{"formula": "gas-phase dissociation BBr3(SMe2)⁺ (in loosely held pieces) → BBr3 + Me2S⁺", "xc": "ωB97M-V//ωB97X-D3(BJ)", "remark": "not checked against measurements; DFT may falsely share the charge between the ion's pieces", "D(0 K) [eV]": 0.45}
{"formula": "the gas-phase dissociation SeO(OH)2⁺ → SeO(OH)⁺ + OH", "xc": "ωB97M-V//ωB97X-D3(BJ)", "remark": "not checked against measurements", "D(0 K) [eV]": 1.39}
{"formula": "unimolecular decomposition of the isolated Mo(CO)(NO) cation to Mo(CO) + NO⁺", "xc": "ωB97M-V//ωB97X-D3(BJ)", "remark": "not checked against measurements; unsure, as CCSD(T) disagrees; spin-contaminated", "D(0 K) [eV]": 5.01}
{"formula": "gas-phase dissociation AlMe2(OAc)⁻ → AlMe2⁻ + OAc", "xc": "ωB97M-V//ωB97X-D3(BJ)", "remark": "not checked against measurements; the ion is at best metastable", "D(0 K) [eV]": 4.91}